With HSE06 on r²SCAN geometries, we obtain for a Ga atom (neighbours O at 1.86, 1.93, 1.98 and 1.99 Å; nearest metal Ga at 2.83 Å; 1.75 Å from the defect) with the most spin in its sphere at an O vacancy (charge +1; the missing O was bonded to 1 Ga and 2 Zn; nearest metals Ga at 1.8 Å, Zn at 2.1 Å, Zn at 2.3 Å, Zn at 3.2 Å and Ga at 3.4 Å) in amorphous Ga-Zn oxide (Ga:Zn = 1:2) (remark: not checked against measurements; a learned potential made the glass; it may ionize in a larger cell; this method's Ga and In couplings were 30 to 70% too small in two measured radicals; the isotropic part lacks core polarization; this form is never the stable one in HSE06) an isotropic ⁶⁹Ga hyperfine coupling of 1643 MHz, a principal ⁶⁹Ga hyperfine value (smallest in size) of 1603 MHz, a principal ⁶⁹Ga hyperfine value (middle in size) of 1604 MHz and a principal ⁶⁹Ga hyperfine value (largest in size) of 1723 MHz. Calculations on gaseous Ni(CO)(PH3) (name: carbonyl(phosphine)nickel) with binary-encounter-Bethe (BEB) theory on Hartree-Fock orbitals with an ωB97M-V threshold (remark: not checked against measurements; its ionization threshold is unsure; Hartree-Fock's electronic state may differ from DFT's) yield a peak total electron-impact ionization cross section of 10.8 Å² and an electron energy at the peak of the ionization cross section of 90 eV. With RPBE, we obtain for a vacancy on the titanium sublattice in TiAl₃ (space group I4/mmm) (TiAl3 prototype, Pearson symbol tI8) (remark: the same calculation in r2SCAN missed its lab check on diffusion in compounds) an effective formation energy (stoichiometric crystal at 300 °C) of 1.30 eV. With rev-vdW-DF2, we obtain for CH₃CCH₃* → CH₃CCH₂* + H* on W(110) (remark: this method missed its lab check) an activation barrier from the adsorbed reactant of 0.02 eV. With r²SCAN+rVV10, we obtain for monoclinic P21/c ZrO₂ with Si replacing 6.25% of the cations, the Si filling neighbouring cation planes one after another, normal to the polar phase's c axis (Zr₃₀Si₂O₆₄ cell at its equilibrium lattice parameters) (remark: not checked against measurements; the monoclinic phase is strongly distorted) an energy relative to the polar Pca21 phase of -39.7 meV per formula unit. Calculations on Hᵢ diffusion in ZrSi₂ (space group Cmcm) (tunneling neglected, along the fastest direction [100], p(H₂) = 1 bar, assuming a dilute solution and no compound formation) with RPBE + harmonic transition-state theory on rescaled r²SCAN geometries and vibrations (remark: not checked against measurements) yield a log10 of the permeability in atoms/(m s) (100 °C) of 0.7, a log10 of the permeability in atoms/(m s) (400 °C) of 9.0 and a log10 of the permeability in atoms/(m s) (800 °C) of 12.9. With PBEsol on rescaled r²SCAN geometries, we obtain for H trapped at a vacancy of Ta in TaN (space group P-6m2) (remark: not checked against measurements) a log10 of the vacancies per host atom needed to trap half of the H (100 °C) of -18.1, a log10 of the vacancies per host atom needed to trap half of the H (400 °C) of -10.4 and a log10 of the vacancies per host atom needed to trap half of the H (800 °C) of -6.8. With PBE0-D3(BJ), we obtain for gaseous Cu(acac)(NCMe) (NCMe: acetonitrile, acac: acetylacetonato) a dipole moment of 5.74 D, a HOMO energy of -5.26 eV, a calculated HOMO-LUMO gap of 4.65 eV, a zero-point energy of 418.0 kJ/mol, a standard entropy at 298 K of 513 J/(mol K) and a harmonic wavenumber of the strongest infrared band of 1659 cm-1.